Compound & Case & Method & Remark & Defect transition level (-1/-2) above E$_{V}$ of Al$_{0.5}$Ga$_{0.5}$N [eV] & Distance below the Al$_{0.5}$Ga$_{0.5}$N CBM of the Fermi level at which charge states -1 and -2 have equal formation energy [eV] & Defect transition level (-2/-3) above E$_{V}$ of GaN [eV] & Distance below the GaN CBM of the Fermi level at which charge states -2 and -3 have equal formation energy [eV] & Defect transition level (-2/-3) above E$_{V}$ of Al$_{0.5}$Ga$_{0.5}$N [eV] & Distance below the Al$_{0.5}$Ga$_{0.5}$N CBM of the Fermi level at which charge states -2 and -3 have equal formation energy [eV] \\
\hline
Al-vacancy defect near the interface of pseudomorphically strained Al$_{0.5}$Ga$_{0.5}$N on GaN(0001) & 4.1 Å into Al$_{0.5}$Ga$_{0.5}$N off interface 1, where GaN presents its Ga face (0001) to Al$_{0.5}$Ga$_{0.5}$N, 4×N coordination & HSE & one site in one model; this method missed its lab check & 2.08 & 2.07 & 2.08 & 1.13 & 2.35 & 1.80 \\